{"compound": "Mo", "space_group": "Im-3m", "system": "O-O pair (interstitial O), 108-site supercell, 2.30 Å apart, sharing 2 host neighbours, each O beside 4 Mo", "method": "r²SCAN", "change in the relaxation volume on pairing [Å³]": 0.7, "largest displacement of a host atom [Å]": 0.31, "Bader charge of O [e]": -1.22, "shortest O-Mo distance [Å]": 1.95}
{"compound": "Ru", "space_group": "P63/mmc", "system": "O-P pair (interstitial O and P on Ru's site), 96-site supercell, 2.98 Å apart, sharing 3 host neighbours, O beside 4 Ru", "method": "r²SCAN", "change in the relaxation volume on pairing [Å³]": 0.6, "largest displacement of a host atom [Å]": 0.40, "Bader charge of O [e]": -0.96, "shortest O-Ru distance [Å]": 1.87, "Bader charge of P [e]": -0.34, "shortest P-Ru distance [Å]": 2.50}